Simulation summary

compound & space group & system & method & remark & m$_e$* [m_e] & measured \\
\hline
nickel(II) orthosilicate spinel & - & -1% strain applied along the [111] axis & mBJ & - & 2.17 & - \\
Sc$_2$H$_2$IBr$_3$ & P3m1 & - & LDA & - & 1.46 & - \\
platinum pernitride (PtN$_2$) & Pa$\bar{3}$ & -1.5% equibiaxial strain in (111), other strain components zero & HSE06 & - & 0.75 & - \\
Cs$_2$Tl$_3$I$_2$Br$_3$ & C2/m & - & MVS & - & 0.92 & - \\
Ag3Zn2F7 & I4/mmm & - & optB88-vdW & - & 0.40 & - \\
ordered In$_{0.5}$Ga$_{0.5}$S$_{0.5}$Se$_{0.5}$ & - & 2D sheet & PBEsol & - & 0.30 & - \\
Rb3K2LiSb2 & R-3m & - & HSE06 & - & 0.16 & - \\
C$_4$H$_{20}$Cl$_6$Ir$_2$O$_6$ & P$\bar{1}$ & -3% strain applied along the [100] axis & rVV10 & doubtful & 3.37 & - \\
ordered In$_{0.2}$Sc$_{0.8}$N & I4/m & +0.75% isotropic strain within the (001) plane & PBEsol & - & 0.57 & - \\
LiFeBr$_2$I$_2$ & C2 & -0.75% isotropic strain within the (001) plane & HSE06 & - & 7.54 & - \\
C4H5BrClN3 & P-1 & +1.5% biaxial strain in the (001) plane & r2SCAN+D3(BJ) & doubtful & 3.57 & - \\
21R-silicon carbide & - & [1$\bar{1}$00], [0001] shear strain component = +4.5% & GFN1-xTB (tight binding) & doubtful & 0.62 & unstrained SiC (α, P63mc): electron mass = 0.6 m_e (averaged effective mass) \\
RbKTiCl$_6$ & I$\bar{4}$ & - & PBEsol & doubtful & 2.15 & - \\
CsCu$_2$P & I4$_1$/amd & 2 GPa & HSE06 & - & 0.40 & - \\
AlZn$_2$SbO$_6$ & R3 & - & r2SCAN & - & 0.28 & - \\
CsBe4As3 & P4/mmm & +1.5% uniaxial strain along [001] & mBEEF & doubtful & 0.39 & - \\